DFT results

With rev-vdW-DF2, we obtain for CH3CH(CH2)NCHCNC(CH2)CH2* → CH3CH(CH2)NCHCNCCH2* + CH2* on Ni-terminated δ-Ni2Si(100) (b < a < c) (remark: this method missed its lab check) an E_a from the adsorbed reactant of 1.32 eV. Calculations on decomposition of surface-bound SiC into carbon and Si adatoms on Mo(110) with r²SCAN+rVV10//rev-vdW-DF2 (remark: the same calculation in rev-vdW-DF2 missed its lab check) yield an E_a from the adsorbed reactant of 0.30 eV. Calculations on the elementary step BHF2* + * → BHF* + F* on Ru(0001) with r²SCAN+rVV10//rev-vdW-DF2 (remark: the same calculation in rev-vdW-DF2 missed its lab check; a reactant or product has no intact minimum) yield an E_a from the adsorbed reactant of 0.73 eV and an E_TS relative to the gas-phase reactant of -0.57 eV. Calculations on the reaction CH2CHC* → CHCHC* + H* on Si-terminated C54-TiSi2(111) with optB88-vdW//rev-vdW-DF2 (remark: the same calculation in rev-vdW-DF2 missed its lab check) yield an E_a from the adsorbed reactant of 0.93 eV. With r²SCAN+rVV10//rev-vdW-DF2, we obtain for the reaction (Cp)* → cyclo[CCHCHCHCH]* + H* on Si-terminated MnP-type RhSi(011) (axes b < a < c) (remark: the same calculation in rev-vdW-DF2 missed its lab check; the barrier may be too low, as DFT didn't follow the whole path) an E_a from the adsorbed reactant of 1.31 eV. With rev-vdW-DF2, we obtain for the reaction Ir(EtCp)(cod)* → Ir(EtCp)* + cod* on Ir(111) precovered with 5.0 O per nm² (1.61 nm² cell, cod: 1,5-cyclooctadiene) (remark: this method missed its lab check on clean surfaces' barriers; the barrier may be too high, as the path starts above the reactants' lowest state; DFT didn't follow the whole path) an E_a from the adsorbed reactant of 1.81 eV. Calculations on CH2NH2* → CHNH2* + H* on N/Ti-terminated TiN(100) with optB88-vdW//rev-vdW-DF2 (remark: the same calculation in rev-vdW-DF2 missed its lab check) yield an E_a from the adsorbed reactant of 1.64 eV. With optB88-vdW//rev-vdW-DF2, we obtain for the reaction CNH* → NH* + C* on Si-terminated TiSi(210) (axes b < c < a) (remark: the same calculation in rev-vdW-DF2 missed its lab check) an E_a from the adsorbed reactant of 1.23 eV. Calculations on the reaction Rh(acac)(CO)2* → Rh(acac)(CO)* + CO* on Rh(111) precovered with 5.1 H per nm² (1.57 nm² cell, acac: acetylacetonate) with RPBE//rev-vdW-DF2 yield an E_a from the adsorbed reactant of 0.29 eV, an E_TS relative to the gas-phase reactant of -0.38 eV and a transition-state destabilization relative to the clean surface, both energies referenced to the gas (positive = less stable) of 0.06 eV. With optB88-vdW//rev-vdW-DF2, we obtain for the reaction NiCl* → Ni* + Cl* on Al/Ni-terminated NiAl(110) (remark: the same calculation in rev-vdW-DF2 missed its lab check) an E_a from the adsorbed reactant of 0.44 eV. With rev-vdW-DF2, we obtain for H loss from adsorbed MoO(NH)Cl3 to give MoONCl3* and H* on β-Mo2N(001) with Mo/N termination (remark: this method missed its lab check; a much lower path may exist) an E_a from the adsorbed reactant of 1.87 eV. Calculations on Si2H6* dissociation to 2 SiH3* on Cu(111) with optB88-vdW//rev-vdW-DF2 (remark: the same calculation in rev-vdW-DF2 missed its lab check; an adsorbate has partly split; it probably has a faster way to split) yield an E_a from the adsorbed reactant of 0.05 eV. With r²SCAN+rVV10//rev-vdW-DF2, we obtain for Ta(HF)(NH)* dissociation into Ta(NH)* + HF* on the nitrogen-terminated (10-11) surface of ε-TaN (remark: the same calculation in rev-vdW-DF2 missed its lab check; the barrier may be far too high, as the path may not begin at the reactant's lowest pose; only an estimate, as no saddle converged; a reactant or product has no intact minimum; further bonds break past the saddle) an E_a from the adsorbed reactant of 0.62 eV. With RPBE//rev-vdW-DF2, we obtain for the reaction Al(Me-amd)(CH3)* → Al(Me-amd)* + CH3* on Co(0001) (Me-amd: N,N'-dimethylacetamidinate) an E_a from the adsorbed reactant of 2.33 eV. With rev-vdW-DF2, we obtain for Al(CH3)F* → Al(CH3)* + F* on the Al-terminated Al3Ta(110) surface (remark: this method missed its lab check; the top lies below the separated reactants or products) an E_a from the adsorbed reactant of 0.57 eV. Calculations on dissociation of adsorbed MoO2Cl into MoOCl* and O* on Si-terminated t-MoSi2(112) (tetragonal) with r²SCAN+rVV10//rev-vdW-DF2 (remark: the same calculation in rev-vdW-DF2 missed its lab check; the surface itself rearranges; the saddle has no imaginary mode on a rigid slab) yield an E_a from the adsorbed reactant of 1.06 eV. Calculations on the reaction CH3N* → CH3* + N* on Si/Ti-terminated Ti5Si3(0001) with optB88-vdW//rev-vdW-DF2 (remark: the same calculation in rev-vdW-DF2 missed its lab check; the program warned about an electronic state; its magnetic state may differ from rev-vdW-DF2's) yield an E_a from the adsorbed reactant of 1.36 eV. With rev-vdW-DF2, we obtain for the reaction Ti(CH3CH(CH2)CH3)CpCl2* → Ti(CH3C(CH2)CH3)CpCl2* + H* on Al-terminated γ-TiAl(110) (remark: this method missed its lab check; the barrier may be too low, as DFT didn't follow the whole path; the barrier may be far too high, as the path may not begin at the reactant's lowest pose) an E_a from the adsorbed reactant of 0.96 eV. Calculations on the reaction Rh(CH2CHCH2)(CO)2* → Rh(CO)2* + CH2CHCH2* on Al/Rh-terminated RhAl(110) with RPBE//rev-vdW-DF2 yield an E_a from the adsorbed reactant of 0.77 eV and an E_TS relative to the gas-phase reactant of -0.69 eV. Calculations on SiF2CH3* → SiFCH3* + F* on Ni/Si-terminated NiSi(111) with r²SCAN+rVV10//rev-vdW-DF2 (remark: the same calculation in rev-vdW-DF2 missed its lab check) yield an E_a from the adsorbed reactant of 0.60 eV. With optB88-vdW//rev-vdW-DF2, we obtain for the reaction SiCl2OCH3* → SiClOCH3* + Cl* on Si-terminated TaSi2(10-12) (remark: the same calculation in rev-vdW-DF2 missed its lab check; the surface itself rearranges) an E_a from the adsorbed reactant of 0.41 eV. With optB88-vdW//rev-vdW-DF2, we obtain for the reaction CH3CCHC(CH2)O* → CH3CCHCCH2* + O* on Sc/Si-terminated ScSi(010) (axes c < a < b) (remark: the same calculation in rev-vdW-DF2 missed its lab check) an E_a from the adsorbed reactant of 0.94 eV. Calculations on CH2NH* → CH2N* + H* on the Al-terminated Al3Ti(110) surface with r²SCAN+rVV10//rev-vdW-DF2 (remark: the same calculation in rev-vdW-DF2 missed its lab check) yield an E_a from the adsorbed reactant of 0.81 eV and an E_TS relative to the gas-phase reactant of -0.86 eV. With r²SCAN+rVV10//rev-vdW-DF2, we obtain for the reaction AlH(N(CH3)2)2* → AlH(N(CH3)2)* + N(CH3)2* on Al-terminated RuAl(100) (remark: the same calculation in rev-vdW-DF2 missed its lab check) an E_a from the adsorbed reactant of 1.55 eV and an E_TS relative to the gas-phase reactant of -2.05 eV.